CsRbOsO$_4$(100) slab [I$\bar{4}$, #82], 6.6 Å slab / PBEsol / surface energy: 0.1 J/m2